{"formula": "CuAl2AsSe2", "sg": "I-4m2", "case": "(001) surface, ending in half a plane of Cu over Se", "xc": "DFT (r2SCAN)", "surface energy [J/m²]": 0.3}
{"formula": "rhombohedral CsGdS₂", "sg": "R-3m, No. 166", "case": "(10-14) face, outermost layer S, subsurface CsGd, from the bulk band edges", "xc": "hybrid DFT (HSE06)", "electron affinity [eV]": 1.9}